DFT results

r2SCAN run on InGaZnO₄ in the amorphous phase, O atom (bonded to 2 In and 2 Zn; 3.16 Å from the defect) at an O vacancy (charge 0; the missing O was bonded to 3 In and 1 Zn; nearest metals In at 1.5 Å, In at 2.0 Å, In at 2.4 Å, Zn at 2.5 Å and Zn at 3.1 Å) (remark: not checked against measurements; a learned potential made the glass; with the core hole its sign may differ) finished: O 1s binding energy shift without final-state effects, relative to the O average in the defect-free film = 0.19 eV, defect-induced initial-state shift in the O 1s binding energy of the same atom = 0.27 eV
r2SCAN run on Ga₂O₃ in the amorphous phase, O atom (neighbours Ga at 1.96 Å (which has 5 O), Ga at 1.97 Å (5 O), Ga at 2.01 Å (6 O); 2.62 Å from the defect) at interstitial H (charge -1; as H on metal; nearest metals Ga at 1.5 Å, Ga at 3.0 Å, Ga at 3.1 Å, Ga at 3.1 Å and Ga at 3.2 Å) (remark: not checked against measurements; a learned potential made the glass; usually not the lowest form at this charge; without the cell's charged background, about 0.2 eV higher per unit of positive charge; with the core hole its sign may differ) finished: O 1s binding energy shift without final-state effects, relative to the O average in the defect-free film = -1.17 eV, defect-induced initial-state shift in the O 1s binding energy of the same atom = -0.89 eV
r2SCAN run on amorphous In-Ga mixed oxide with a molar In-to-Ga ratio of 1:5, O atom (bonded to 1 In and 3 Ga; to 1 In and 2 Ga without the defect; 3.02 Å from the defect) at an O vacancy (charge 0; the missing O was bonded to 3 Ga; nearest metals Ga at 1.5 Å, Ga at 1.8 Å, Ga at 2.1 Å, Ga at 3.2 Å and Ga at 3.5 Å) (remark: not checked against measurements; a learned potential made the glass; with the core hole its sign may differ) finished: O 1s binding energy shift without final-state effects, relative to the O average in the defect-free film = -0.28 eV, defect-induced initial-state shift in the O 1s binding energy of the same atom = 0.04 eV
r2SCAN run on a-InGaZnO (In:Ga:Zn = 1:1:2), O atom (bonded to 1 In and 3 Zn; 2.99 Å from the defect) at an O vacancy (charge +2; the missing O was bonded to 1 In and 3 Zn; nearest metals Zn at 2.0 Å, Zn at 2.0 Å, Zn at 2.3 Å, In at 2.4 Å and In at 3.3 Å) (remark: not checked against measurements; a learned potential made the glass; includes a lasting rearrangement of the glass; without the cell's charged background, about 0.2 eV higher per unit of positive charge; with the core hole its sign may differ) finished: O 1s binding energy shift without final-state effects, relative to the O average in the defect-free film = 0.40 eV, defect-induced initial-state shift in the O 1s binding energy of the same atom = 0.48 eV
r2SCAN run on amorphous In-Ga oxide (In:Ga = 3:1), O atom (bonded to 2 In and 1 Ga; to 3 In and 1 Ga without the defect; 3.08 Å from the defect) at an O vacancy holding one H (charge -1; as H on metal; the missing O was bonded to 4 In; nearest metals Ga at 1.6 Å, In at 2.2 Å, In at 2.3 Å, In at 2.6 Å and In at 3.7 Å) (remark: not checked against measurements; a learned potential made the glass; it may ionize in a larger cell; metals trap two of the electrons, and in HSE06 such forms are almost never as stable as charge +1; without the cell's charged background, about 0.2 eV higher per unit of positive charge; with the core hole its sign may differ) finished: O 1s binding energy shift without final-state effects, relative to the O average in the defect-free film = -0.42 eV, defect-induced initial-state shift in the O 1s binding energy of the same atom = -0.15 eV
r2SCAN run on a-InGaZnO (In:Ga:Zn = 1:3:2), O atom (bonded to 2 In and 1 Ga; 2.89 Å from the defect) at interstitial H (charge -1; as a hydroxyl; nearest metals Zn at 2.3 Å, Ga at 2.4 Å, Ga at 2.4 Å, In at 2.8 Å and In at 3.2 Å) (remark: not checked against measurements; a learned potential made the glass; metals trap two of the electrons, and in HSE06 such forms are almost never as stable as charge +1; includes a lasting rearrangement of the glass; without the cell's charged background, about 0.2 eV higher per unit of positive charge; with the core hole its sign may differ) finished: O 1s binding energy shift without final-state effects, relative to the O average in the defect-free film = 0.27 eV, defect-induced initial-state shift in the O 1s binding energy of the same atom = 0.65 eV
r2SCAN run on amorphous In-Ga-Zn oxide (In:Ga:Zn = 2:1:1), O atom (bonded to 2 In and 2 Zn; 3.11 Å from the defect) at interstitial H (charge -1; as H on metal; nearest metals Ga at 1.6 Å, Zn at 2.4 Å, In at 2.7 Å, In at 3.3 Å and In at 3.3 Å) (remark: not checked against measurements; a learned potential made the glass; usually not the lowest form at this charge; without the cell's charged background, about 0.2 eV higher per unit of positive charge; with the core hole its sign may differ) finished: O 1s binding energy shift without final-state effects, relative to the O average in the defect-free film = -0.10 eV, defect-induced initial-state shift in the O 1s binding energy of the same atom = 0.03 eV
r2SCAN run on a-InGaZnO (In:Ga:Zn = 1:1:4), O atom (of a hydroxyl; neighbours Zn at 2.02 Å (which has 4 O), Zn at 2.14 Å (3 O), In at 2.16 Å (5 O); H at 0.984 Å; 0.98 Å from the defect) at interstitial H (charge -1; as a hydroxyl; nearest metals Ga at 2.5 Å, Zn at 2.6 Å, Zn at 2.6 Å, In at 2.6 Å and Zn at 2.7 Å) (remark: not checked against measurements; a learned potential made the glass; it may ionize in a larger cell; metals trap two of the electrons, and in HSE06 such forms are almost never as stable as charge +1; without the cell's charged background, about 0.2 eV higher per unit of positive charge; with the core hole its sign may differ) finished: O 1s binding energy shift without final-state effects, relative to the O average in the defect-free film = 0.71 eV, defect-induced initial-state shift in the O 1s binding energy of the same atom = 0.93 eV